At the DD-PBE0 + transition-state theory with r2SCAN prefactors level, interstitial H in amorphous In-Ga-Zn oxide (In:Ga:Zn = 5:1:6) (162-atom sample no. 1) (remark: a learned potential made the glass; the activation energy is too high, to judge by measurements) shows a log D<sub>0</sub> (base 10, D<sub>0</sub> in cm²/s) from the Arrhenius relation D = D<sub>0</sub> exp(-E<sub>a</sub>/kT), q = +1, 100 to 400 °C of -0.9.
At the r²SCAN level, InSb (F-43m) at a substitutional Ge doping level of 9.0×10²⁰ cm⁻³ (In-site dopant fraction x = 6.25%) (periodic neutral dopants, pristine r2SCAN+rVV10 cell) (remark: the same calculation in HSE06 missed its lab check) shows a Δm*<sub>opt</sub>/m*<sub>opt</sub> due to SOC (rigid-band undoped host, same electron count) of 1 %.
At the RPBE//rev-vdW-DF2 level, the decomposition of surface-bound O<sub>3</sub> to surface-bound O<sub>2</sub> and O on Ir(211) already carrying 9.1 O adatoms per nm² (supercell area of 1.09 nm²) (remark: not checked against measurements; the layer rearranges into a higher form than its reference, and a lower one may exist; an adsorbed state may be short-lived; it may split as it lands; the layer has a lower arrangement that the search missed; the search may have missed a lower arrangement of the layer) shows a ΔE of reaction with adsorbates at infinite separation of -2.16 eV.
According to rev-vdW-DF2 with HSE06 band edges, a vanadium dopant on a Zn site in MgZn<sub>3</sub>Se<sub>4</sub> (space group #215) (ordered alloy, elemental reference states for all atomic chemical potentials) (remark: not checked against measurements) has a defect formation energy at mid-gap of 1.03 eV and a most stable charge state with the Fermi level at midgap of 1 e.
At the r²SCAN level, a Zn atom (neighbours O at 1.90, 1.99, 2.03 and 2.06 Å; nearest metal Zn at 2.68 Å; 2.35 Å from the defect) at interstitial H (charge +1; as a hydroxyl; nearest metals Zn at 2.3 Å, Zn at 2.4 Å, In at 2.5 Å, In at 2.7 Å and Zn at 2.9 Å) in amorphous In-Zn-O with In:Zn = 1:5 (remark: not checked against measurements; a learned potential made the glass; without the cell's charged background, about 0.2 eV higher per unit of positive charge; with the core hole its sign may differ) shows an initial-state contribution to the Zn 1s binding energy shift from the average over Zn atoms in the defect-free film of 0.30 eV and an initial-state Zn 1s core-level binding energy shift relative to the same atom in the defect-free structure of 0.32 eV.
According to DD-PBE0 on r2SCAN geometries, interstitial Ir in amorphous Y<sub>2</sub>Si<sub>2</sub>O<sub>7</sub> (E<sub>F</sub> halfway between the valence and conduction band edges) (remark: not checked against measurements; a learned potential made the glass) has a most stable charge state of 1 e.
At the r²SCAN level, rs-AlN with 8.33 cation% Mg and 4.17 cation% V (0 GPa, Al<sub>42</sub>Mg<sub>4</sub>V<sub>2</sub>N<sub>48</sub> quasirandom supercell, single configuration) (remark: the same calculation in r2SCAN+rVV10 missed its lab check) shows a ΔE vs. wurtzite (B4) of 302.9 meV per formula unit.
According to r2SCAN+rVV10 on rev-vdW-DF2 geometries, an ordered monolayer of the alkyne C8H6 (R-C≡CH → RCC* + ½ H2, R = phenyl) on bare (100)-oriented copper surface (packing density 3.94 molecules/nm², 2 per supercell) (remark: not checked against measurements) has a grafting energy per molecule from the vapour onto the ungrafted surface (favourable when negative) of -1.80 eV and a work function Φ of the uncoated substrate of 4.69 eV.
At the HSE level, an O monovacancy in alpha-tin monoxide (space group #129) (M<sub>tot</sub> = 1 μ_B at q = +1, M<sub>tot</sub> = 0 μ_B at q = 0) (remark: one charge is never the lowest (negative U); such values missed their lab check) shows an effective mode energy in charge state +1, one-dimensional +1/0 configuration coordinate of 15 meV, an E(q = 0, R<sub>eq</sub> of q = +1) − E(q = 0, R<sub>eq</sub> of q = 0) of 0.49 eV, a Huang–Rhys factor in charge state 0, starting from the geometry of charge state +1 of 23 and an effective mode energy in charge state 0, one-dimensional +1/0 configuration coordinate of 17 meV.
At the r2SCAN+rVV10 level, a Ti adatom on Ta(100) (remark: this method missed its lab check on barriers) shows a lowest hopping diffusion barrier of 0.723 eV.
At the r²SCAN level, a Si dangling bond with three C neighbors and an added Br atom near the polar 4H-SiC/SiO<sub>2</sub> interface (0.8 Å inside 4H-SiC from interface 1, SiO<sub>2</sub>/4H-SiC on the (0001) Si face) (remark: one site in one model; the site was built around H, so may be tight; a lower structure may be missing; its depth differs with its charge; not checked against measurements) shows a binding energy of Br relative to a free Br atom (positive if bound), charge state 0 before and after binding of 1.91 eV, a binding energy with respect to free atomic bromine (positive when bound) for E<sub>F</sub> at the valence band edge of 4H-SiC of 0.65 eV, a Br binding energy relative to the gas-phase atom (positive when bound, E<sub>F</sub> midway between the VBM and CBM of 4H-SiC) of 1.91 eV and a bromine binding energy referenced to the isolated atom in the n-type limit (Fermi energy at the CBM of 4H-SiC, positive if favorable) of 1.91 eV.
At the r²SCAN level, an O atom (bonded to 1 In and 2 Ga; 3.93 Å from the defect) at an O vacancy holding two H (charge 0; as two H on metals; the missing O was bonded to 1 In and 2 Ga; nearest metals Ga at 2.0 Å, In at 2.1 Å, Ga at 2.5 Å, In at 3.0 Å and Ga at 3.4 Å) in a-InGaZnO (In:Ga:Zn = 2:3:1) (remark: not checked against measurements; a learned potential made the glass; with the core hole its sign may differ) shows an initial-state contribution to the O 1s binding energy shift from the average over O atoms in the defect-free film of -0.33 eV and an initial-state O 1s core-level binding energy shift relative to the same atom in the defect-free structure of 0.14 eV.
At the ωB97M-V//ωB97X-D3(BJ) level, the gas-phase dissociation Pt(CO)3(PMe3)⁺ → Pt(CO)3 + PMe3⁺ (remark: not checked against measurements) shows an energy change on dissociation at 0 K of 1.90 eV.
According to r2SCAN on PBEsol geometries, randomly placed interstitial C atoms in CoSi2 (space group Fm-3m) (5.8 per 100 lattice sites, begun on the site that a DFT search chose) (remark: the interstitials may not be on their most stable site) has a ΔE per interstitial when the relaxation is started instead from the site chosen by a machine-learned potential of 0.23 eV and a per-interstitial energy change on starting instead near Co sites, with the Co atoms moved between the sites of 0.26 eV.
According to harmonic transition-state theory on r2SCAN+rVV10//rev-vdW-DF2, the dissociation of adsorbed MoF<sub>5</sub> into adsorbed MoF<sub>4</sub> and F on Mo-covered, Si-terminated tetragonal MoSi<sub>2</sub>(112) (19.4 Mo nm⁻²) (supercell area of 1.24 nm²) (remark: the same calculation in rev-vdW-DF2 missed its lab check on clean surfaces' barriers; the surface itself rearranges; the barrier may be far too high, as the top wasn't joined to the reactant; no saddle, as the path falls straight to the products; may be too fast, as any rise to the separated fragments isn't counted; further bonds break past the saddle) has a log10 of the reactive uptake coefficient per gas-surface collision at T = 300 °C of 0.0.
At the r²SCAN level, a Ga atom (bonded to 5 O; 3.93 Å from the defect) at interstitial H (charge -1; as a hydroxyl; nearest metals Ga at 2.4 Å, Ga at 2.6 Å, Zn at 2.6 Å, Ga at 2.7 Å and Zn at 2.9 Å) in amorphous Ga-Zn-O with Ga:Zn = 5:1 (remark: such values missed their lab check; a learned potential made the glass; metals trap two of the electrons; includes a lasting rearrangement of the glass) shows a ⁷¹Ga C_Q of -4.2 MHz and a η (EFG) of 0.86.